Computed values

Ti2Al0.25Ga0.75C [P63/mmc, no. 194], random alloy by r²SCAN => mean first-shell distance R for Ti–Al pairs 2.85 Å, mean first-shell distance R for Ti–Ga pairs 2.84 Å, average Al–Al nearest-neighbor distance 3.04 Å, mean first-shell distance R for Al–Ga pairs 3.05 Å, average Ga–Ga nearest-neighbor distance 3.08 Å
Ru0.133Al0.867P [F-43m, no. 216], random alloy by r²SCAN => mean first-shell distance R for Al–P pairs 2.37 Å, mean first-shell distance R for Ru–P pairs 2.28 Å
Ag0.35Cu0.65InTe2 [I-42d, no. 122], random alloy by r2SCAN+rVV10 => mean first-shell distance R for Cu–Te pairs 2.58 Å, mean first-shell distance R for Ag–Te pairs 2.75 Å
Sc0.25Bi0.75FeO3 [R3c, no. 161], random alloy by r2SCAN+U => mean first-shell distance R for Bi–O pairs 2.37 Å, mean first-shell distance R for Sc–O pairs 2.18 Å
Gd1.5Lu0.5O3 [Ia-3, no. 206], random alloy by r²SCAN => mean first-shell distance R for Lu–O pairs 2.25 Å, mean first-shell distance R for Gd–O pairs 2.32 Å
LaSc0.25In0.75O3 [Pnma, no. 62], random alloy by r²SCAN => mean first-shell distance R for In–O pairs 2.17 Å, mean first-shell distance R for Sc–O pairs 2.12 Å
Ga0.117In0.883N [P63mc, no. 186], random alloy by r²SCAN => mean first-shell distance R for In–N pairs 2.16 Å, mean first-shell distance R for Ga–N pairs 1.99 Å
Ni3Si0.5Ga0.5 [Pm-3m, no. 221], random alloy by r²SCAN => mean first-shell distance R for Ni–Si pairs 2.46 Å, mean first-shell distance R for Ni–Ga pairs 2.50 Å
Cu1.5Ag0.5O [Pn-3m], random alloy by r²SCAN => mean first-shell distance R for Cu–O pairs 1.83 Å, mean first-shell distance R for Ag–O pairs 2.12 Å
Ag0.75Cu0.25InSe2 [I-42d], random alloy by r2SCAN+rVV10 => mean first-shell distance R for Ag–Se pairs 2.63 Å, mean first-shell distance R for Cu–Se pairs 2.42 Å
Co21Ge1.5W0.5B6 [Fm-3m, no. 225], random alloy by r²SCAN => mean first-shell distance R for Co–Ge pairs 2.34 Å, mean first-shell distance R for Co–W pairs 2.39 Å
Hf0.25Ag0.75 [P63/mmc, no. 194], random alloy by r²SCAN => average Ag–Ag nearest-neighbor distance 2.95 Å, mean first-shell distance R for Ag–Hf pairs 2.97 Å, average Hf–Hf nearest-neighbor distance 3.02 Å
Gd1.5In0.5O3 [Ia-3, no. 206], random alloy by r²SCAN => mean first-shell distance R for In–O pairs 2.23 Å, mean first-shell distance R for Gd–O pairs 2.32 Å
SrHf0.375Zr0.625O3 [Pnma, no. 62], random alloy by r²SCAN => mean first-shell distance R for Zr–O pairs 2.10 Å, mean first-shell distance R for Hf–O pairs 2.09 Å
MnGa0.25Ir0.75 [P4/mmm, no. 123], random alloy by r²SCAN => mean first-shell distance R for Mn–Ir pairs 2.67 Å, mean first-shell distance R for Mn–Ga pairs 2.70 Å, average Ir–Ir nearest-neighbor distance 2.76 Å, mean first-shell distance R for Ir–Ga pairs 2.69 Å, average Ga–Ga nearest-neighbor distance 2.93 Å
Cu2HgSnTe2S2 [I-42m, no. 121], random alloy by r2SCAN+rVV10 => mean first-shell distance R for Cu–Te pairs 2.58 Å, mean first-shell distance R for Cu–S pairs 2.30 Å, mean first-shell distance R for Hg–Te pairs 2.80 Å, mean first-shell distance R for Hg–S pairs 2.61 Å, mean first-shell distance R for Sn–Te pairs 2.76 Å, mean first-shell distance R for Sn–S pairs 2.48 Å
Ni0.062Zr0.938O2 [P21/c, no. 14], random alloy by r²SCAN => mean first-shell distance R for Zr–O pairs 2.16 Å, mean first-shell distance R for Ni–O pairs 2.09 Å
Fe0.5Ni1.5GeO4 [Fd-3m, no. 227], random alloy by r2SCAN+U => mean first-shell distance R for Ni–O pairs 2.07 Å, mean first-shell distance R for Fe–O pairs 2.11 Å
Sc0.25Hf0.75Al3 [Pm-3m], random alloy by r²SCAN => mean first-shell distance R for Sc–Al pairs 2.88 Å, mean first-shell distance R for Hf–Al pairs 2.88 Å
Lu0.75Ti0.25B2 [P6/mmm, no. 191], random alloy by r²SCAN => mean first-shell distance R for Ti–B pairs 2.53 Å, mean first-shell distance R for Lu–B pairs 2.58 Å
In2Si1.3Ge0.7O7 [C2/m], random alloy by r²SCAN => mean first-shell distance R for Si–O pairs 1.63 Å, mean first-shell distance R for Ge–O pairs 1.74 Å
W0.75Mo0.25Se2 [P63/mmc, no. 194], random alloy by r2SCAN+rVV10 => mean first-shell distance R for Mo–Se pairs 2.53 Å, mean first-shell distance R for W–Se pairs 2.53 Å
PdSi0.75Ge0.25 [Pnma, no. 62], random alloy by r²SCAN => mean first-shell distance R for Pd–Ge pairs 2.57 Å, mean first-shell distance R for Pd–Si pairs 2.52 Å, average Ge–Ge nearest-neighbor distance 2.84 Å, mean first-shell distance R for Ge–Si pairs 2.83 Å, average Si–Si nearest-neighbor distance 2.80 Å
Ga0.508In0.492P [F-43m, no. 216], random alloy by r2SCAN+rVV10 => mean first-shell distance R for In–P pairs 2.53 Å, mean first-shell distance R for Ga–P pairs 2.38 Å
GdGa0.5Ti0.5O3 [Pnma, no. 62], random alloy by r2SCAN+U => mean first-shell distance R for Ti–O pairs 2.04 Å, mean first-shell distance R for Ga–O pairs 2.00 Å
Cu3As0.25Sb0.75Se4 [I-42m], random alloy by r²SCAN => mean first-shell distance R for As–Se pairs 2.48 Å, mean first-shell distance R for Sb–Se pairs 2.60 Å
Co21Ga1.5Cr0.5B6 [Fm-3m, no. 225], random alloy by r²SCAN => mean first-shell distance R for Co–Ga pairs 2.37 Å, mean first-shell distance R for Co–Cr pairs 2.34 Å
Ga0.073B0.927As [F-43m, no. 216], random alloy by r²SCAN => mean first-shell distance R for B–As pairs 2.09 Å, mean first-shell distance R for Ga–As pairs 2.31 Å
ZnRh0.5V1.5O4 [I41/a, no. 88], random alloy by r2SCAN+U => mean first-shell distance R for V–O pairs 2.02 Å, mean first-shell distance R for Rh–O pairs 2.05 Å
Mn0.25Cr0.75B4 [Pnnm, no. 58], random alloy by r²SCAN => mean first-shell distance R for Cr–B pairs 2.16 Å, mean first-shell distance R for Mn–B pairs 2.16 Å
Ba2Ir0.733Sn0.267O4 [I4/mmm], random alloy by r²SCAN => mean first-shell distance R for Ir–O pairs 2.03 Å, mean first-shell distance R for Sn–O pairs 2.06 Å
Mg2Si0.743Sn0.257 [Fm-3m, no. 225], random alloy by r²SCAN => mean first-shell distance R for Mg–Si pairs 2.77 Å, mean first-shell distance R for Mg–Sn pairs 2.87 Å